[PBEsol on HSE06 geometries] 4H-SiC [P63mc], Al–B complex (Al_{Si}–B_{C}), 4H polytype, charge -1, spin 1/2, on the hexagonal site of Si and the quasi-cubic site of C, about Cs symmetry, nucleus: Si with 3 C at 1.89 to 1.91 Å and 1 B at 1.91 Å, 1.91 Å from the atom with the most spin, mean of 2 alike (remark: the isotropic part lacks core polarization): isotropic ²⁹Si hyperfine coupling a = 13.0 MHz, axial ²⁹Si hyperfine coupling b (A∥ = a + 2b) = -2.08 MHz